Q: What does DFT (PBEsol) give for tetragonal (P42/nmc) Hf0.5Zr0.5O2 with Al on 6.25% of the cation sites and compensating vacancies on 1.56% of the O sites (clamped to the polar phase's (111) plane at 0% biaxial strain, in its own lowest orientation, one quasi-random Hf15Zr15Al2O63 cell) (remark: the same calculation in r2SCAN+rVV10 missed its lab check; the tetragonal cell is distorted, and is tetragonal only on average)?
A: The ΔE relative to the polar Pca2_1 film is 16.8 meV per formula unit.

Task: estimate the DFT (PBEsol) result for Ce-doped polar orthorhombic ZrO2 (Pca2₁) with Ce on 6.25% of cation sites (clamped to the polar phase's (111) plane at +2% biaxial strain, in its own lowest orientation, one quasi-random Zr30Ce2O64 cell) (remark: not checked against measurements).
Answer: ΔE relative to the polar Pca2_1 film 0.0 meV per formula unit

Q: What does r2SCAN+rVV10 give for ZrO2, polar orthorhombic phase (Pca21) (clamped to the polar phase's (001) plane at -2% biaxial strain, in its own lowest orientation) (remark: not checked against measurements)?
A: The ΔE relative to the polar Pca2_1 film is -23.3 meV per formula unit.

Task: estimate the HSE06 on r2SCAN+rVV10 geometries result for orthorhombic antipolar ZrO2 (space group No. 61, Pbca) containing yttrium on 6.25% of its cation sites and charge-balancing oxygen vacancies on 1.56% of its O sites (clamped to the polar phase's (001) plane at +1% biaxial strain, in its own lowest orientation, one quasi-random Zr30Y2O63 cell) (remark: not checked against measurements).
Answer: ΔE relative to the polar Pca2_1 film -4.9 meV per formula unit